First-principles data

| formula | system | functional | remark | energy of reaction with all species adsorbed separately [eV] |
|---|---|---|---|---|
| the reaction Rh(acac)(cod)* → Rh(acac)* + cod* on Rh(211) | acac: acetylacetonate, cod: 1,5-cyclooctadiene | RPBE//rev-vdW-DF2 | this method puts whole depositions too far uphill | -0.93 |
| reaction Zr(N(CH3)2)4* → Zr(CH3NCH2)(N(CH3)2)3* + H* on Al-terminated D023-ZrAl3(110) | - | RPBE//rev-vdW-DF2 | this method puts whole depositions too far uphill | -0.15 |